{"formula": "BiS₂(001) slab", "sg": "C2/m", "case": "22.0 Å film", "xc": "DFT-PBEsol", "⟨dNN⟩ [Å]": 2.444, "geometric slab thickness excluding atomic radii [Å]": 20.73, "minimum atomic pair distance r_min [Å]": 2.059}
{"formula": "Rb₂PdAgF₆(100) slab", "sg": "I4/mmm", "case": "9.2 Å film", "xc": "DFT-r2SCAN", "workfunction [eV]": 5.4}
{"formula": "γ-Y₂Si₂O₇(010) slab", "case": "16.2 Å film", "xc": "rev-vdW-DF2", "VBM depth below vacuum [eV]": 6.6}
{"formula": "cubic BaSnO₃", "sg": "Pm3̄m", "case": "K_Ba, 25% K", "xc": "revTPSS", "remark": "doubtful: the moment doesn't fit the electron count, so bands are partly filled on this k-mesh", "net spin magnetisation per cell [μB]": 0.632, "maximum site-projected spin moment [μB]": 0.046}
{"formula": "wurtzite MgO", "sg": "P63mc", "case": "N substituting for O, 6.25% N", "xc": "DFT-r2SCAN", "a-axis lattice constant [Å]": 3.323, "lattice parameter c [Å]": 4.954, "mean dopant–neighbour distance over the 4 closest atoms [Å]": 2.053, "volume change per atom [%]": 0.498}
{"formula": "hexagonal close-packed Al(101̄0) slab", "case": "4.9 Å film", "xc": "WC", "remark": "doubtful: it includes the strain energy of another functional's geometry", "surface energy per unit area [J m-2]": 0.9, "lab value": "Al (Fm-3m): mean surface energy 1.08 J/m² (solid at melting point)"}
{"formula": "Ge-I(001) slab", "case": "5.7 Å film, hydrogen-capped", "xc": "DFT-PBE", "VBM depth below vacuum [eV]": 5.1}
{"formula": "rock-salt GaN", "xc": "HSE06@PBE", "calculated largest Eg near the Fermi energy [eV]": 1.377, "calculated HOMO-LUMO energy gap ΔEHL [eV]": 1.377, "lab value": "GaN (2H, P63mc): band gap 3.4 eV"}
{"formula": "Si-I(111) slab", "case": "9.5 Å film, hydrogen-capped", "xc": "HSEsol", "CBM depth below vacuum [eV]": 3.5}
{"formula": "HfO₂", "sg": "P3̄m1", "case": "isolated sheet, 2 layers", "xc": "HSE06@PBE", "VBM depth below vacuum [eV]": 9.1}
{"formula": "ScVAl₂(110) slab", "sg": "Pmmm", "case": "6.9 Å film", "xc": "DFT-PBE", "near-Fermi-level density of states (DOS, window half-width ≈ 0.2 eV) [states/eV per atom]": 1.264}
{"formula": "WVS4", "sg": "P-6m2", "case": "Br substituting for S (next to 3 V), 1 in 16", "xc": "DFT-PBE", "near-Fermi-level density of states (DOS, window half-width ≈ 0.4 eV) [states/eV per atom]": 0.310}
{"formula": "CoNiSi₄(112̄0) slab", "sg": "R3̄m", "case": "7.5 Å film", "xc": "DFT-PBEsol", "near-Fermi-level density of states (DOS, window half-width ≈ 0.2 eV) [states/eV per atom]": 0.390}
{"formula": "ordered GaTe₀.₅Se₀.₅", "sg": "P3̄m1", "case": "isolated sheet, 1 layer", "xc": "PBE+D4", "harmonic average of the effective mass of holes over crystal directions [m_0]": 0.190}
{"formula": "Mg₂Sc", "sg": "P6₃/mmc", "xc": "DFT-PBEsol", "near-Fermi-level density of states (DOS, window half-width ≈ 0.4 eV) [states/eV per atom]": 1.053}
{"formula": "PtPdGeSi", "sg": "Pmc2₁", "case": "v_Pd×, 32-atom cell, from the pure elements", "xc": "PET-OMAD-S (machine-learned potential)", "defect formation enthalpy ΔHf [eV]": 2.0}
{"formula": "CuBi₂(101) slab", "sg": "I4/mcm", "case": "4.4 Å film", "xc": "DFT-PBE", "remark": "doubtful", "near-Fermi-level density of states (DOS, window half-width ≈ 0.2 eV) [states/eV per atom]": 0.279}
{"formula": "W2MoSiGe5", "sg": "C2", "xc": "PET-MAD-S 1.6 (machine-learned potential)", "heat of formation [eV atom⁻¹]": 0.0}
{"formula": "TaPbSe₂(112̄0) slab", "sg": "P6̄m2", "case": "5.1 Å film", "xc": "PW91", "workfunction [eV]": 4.5}
{"formula": "Cu2Sb-type MnAlGe(100) slab", "case": "9.6 Å film", "xc": "DFT-PBE", "near-Fermi-level density of states (DOS, window half-width ≈ 0.2 eV) [states/eV per atom]": 0.547, "spin polarisation near the Fermi level [%]": -12.75, "maximum site-projected spin moment [μB]": 2.585}
{"formula": "CoCu", "sg": "P3̄m1", "xc": "MACE-MPA-0 (machine-learned potential)", "elastic stiffness coefficient c44 [GPa]": 49.06, "ν (Hill average)": 0.325, "polycrystalline longitudinal sound velocity [km s⁻¹]": 5.219, "polycrystalline shear wave velocity [km s⁻¹]": 2.659, "θD from elastic constants [K]": 394.1}
{"formula": "ordered PtGe₀.₅Si₀.₅", "case": "film, in (100) orientation,, about 7 Å thick (on the ordered crystal's own axes), with Zr for the outermost Ge", "xc": "DFT (LDA)", "⟨dNN⟩ [Å]": 2.435, "geometric thickness (center to center of the outermost atoms) [Å]": 5.786, "distance from a substituted site to the nearest host atom in the film [Å]": 2.625}
{"formula": "orthorhombic PtSi", "sg": "Pnma", "case": "(001) surface, 11.9 Å film", "xc": "DFT-PBEsol", "near-Fermi-level density of states (DOS, window half-width ≈ 0.2 eV) [states/eV per atom]": 0.279}
{"formula": "CuO", "sg": "P63mc", "xc": "LAK", "near-Fermi-level density of states (DOS, window half-width ≈ 0.4 eV) [states/eV per atom]": 0.972}